formula & case & method & remark & lg(r_net / s⁻¹) per site, competing pathways excluded, T = 150 °C & lg(r_net / s⁻¹) per site, competing pathways excluded, T = 250 °C & lg(r_net / s⁻¹) per site, competing pathways excluded, T = 350 °C \\
\hline
amorphous HfO2 with 6.7 OH/nm² & reaction [C6H5O3P]H* + Hf(NMe2)4 → [C6H5O3P]Hf(NMe2)3* + HNMe2 (Hf(NMe2)4 = tetrakis(dimethylamido)hafnium) at a full inhibitor layer of phenylphosphonic acid (bound by PhPO3H2 + OH* → PC6H5O3* + H* + H2O; 3.3 per nm²), less one molecule per cell,, surface cell area 1.19 nm², p = 10 Pa & transition-state theory on HSE06-D3(BJ)//r2SCAN+rVV10 & not checked against measurements; an upper limit; one patch of a glass that a learned potential made; the reference layer relaxed to a lower form; with estimated vibrations & 4.1 & 4.1 & 4.0 \\